DFT results

1. ordered LaZnSi0.25Ge0.75 (space group C2): HSE06 (remark: doubtful: the cells may differ in a second way, such as a distortion that only some of them made, so their differences needn't come from the stated change) energy of mixing from LaZnSi and LaZnGe in the I-4m2 structure -0.659 meV/atom